Compound	Space group	Method	Volume per atom [Å³/atom]
NaHoP4O12	P21/c	r2SCAN meta-GGA	12.5
AgGa11O12F12	C2	r2SCAN+rVV10	10.7
zirconium nitride (Zr19N20)	P-3m1	r2SCAN meta-GGA	12.2
Zn2Sn2SbAs3	C2	r2SCAN+rVV10	26.4
Mg-Pt-Ag compound Mg2Pt13Ag5	C2/m	r2SCAN meta-GGA	15.7
sodium calcium cobalt nitride (Na5Ca7Co4N12)	Pm	r2SCAN meta-GGA	14.9
yttrium copper iridium oxide (Y7CuIr16O48)	P31m	r2SCAN meta-GGA	12.3
Ta-Ni-Rh-Be compound Ta2NiRhBe2	Cmcm	r2SCAN meta-GGA	12.6
cobalt silicide (Co5Si3)	Pbam	r2SCAN meta-GGA	10.4
gallium bismuth arsenide (Ga15BiAs16)	I-43m	r2SCAN meta-GGA	23.5
hafnium tungstate	P-31c	r2SCAN+rVV10	15.1
Tl9GaTi3O12	P1	HSEsol	18.8
Cu3WAsSe3	Pma2	r2SCAN meta-GGA	21.9
K4Ba10CuNb15O50	P2/m	r2SCAN meta-GGA	14.9
NaCl-type scandium monoxide	-	r2SCAN+rVV10	10.9
CdInO(OH)2F	Cm	r2SCAN+rVV10	11.6